DFT results

Task: estimate the DFT (PBEsol) result for tetragonal manganese zinc germanide (Mn$_{6}$ZnGe) in P4/mmm (remark: not the ground state).
Answer: net magnetic moment 1.26 μB/atom

Task: estimate the DFT (PBE) result for rhombohedral nickel platinum silicide (Ni$_{4}$PtSi$_{3}$) in R3.
Answer: density 8.785 g/cm³, mean distance to the nearest neighbour 2.312 Å, lattice constant a 6.411 Å, lattice constant c 8.190 Å and mean distance from the Pt site to its 7 nearest neighbours 2.579 Å

Q: What does HSE06 hybrid DFT give for trigonal magnesium arsenide in P$\bar{3}$m1 (in the unit cell of Mg$_{3}$P$_{2}$)?
A: The calculated band gap is 1.41 eV.
In the lab, unstrained Mg3As2 (cubic, Ia-3) shows a band gap of 2.6 eV.

Task: estimate the DFT (PBEsol) result for trigonal cadmium lead telluride (CdPbTe$_{2}$) in P3m1.
Answer: formation energy -0.22 eV/atom

Q: What does r2SCAN meta-GGA give for tetragonal yttrium scandium nitride (YSc$_{4}$N$_{5}$) in I4/mmm?
A: The lattice constant a is 3.254 Å, the lattice constant c is 22.88 Å, the density is 4.646 g/cm³ and the mean distance to the nearest neighbour is 2.222 Å.

Q: What does r2SCAN meta-GGA give for Sb3B5As8 in Pm (remark: doubtful: the average over energy may be far from the value at the Fermi level itself, and can even change the other way)?
A: The density of states within about 0.4 eV of the Fermi level is 0.172 states/eV per atom.

Q: What does WC give for monoclinic ordered In$_{0.5}$Sc$_{0.25}$Al$_{0.25}$N in Cm (+1% [100] uniaxial strain)?
A: The mean electron effective mass is 0.18 m_e.

Q: What does DFT (PBEsol) give for Zn2SSe in Pmn21 (+1.6% biaxial strain in the (010) plane)?
A: The calculated band gap is 1.48 eV.

Task: estimate the r2SCAN meta-GGA result for tetragonal ordered Hf$_{0.5}$Zr$_{0.5}$SiO$_{4}$ in I$\bar{4}$m2.
Answer: mean electron effective mass 2.07 m_e

Q: What does PBE+U give for orthorhombic sodium iron trifluoride in Cmcm (ferromagnetic (001) sheets with alternating magnetization)?
A: The net magnetic moment is 0.00 μB/atom.

Q: What does DFT (PBEsol) give for orthorhombic AuPb$_{4}$ intermetallic in Ccce (+3% shear deformation between [100] and [001])?
A: The density of states within about 0.2 eV of the Fermi level is 0.499 states/eV per atom and the shear stress is 0.431 GPa.

Q: What does PBE+D3(BJ) give for AlB7N6P2 in Cm (at 3 GPa)?
A: The volume is 10.0 Å³/atom.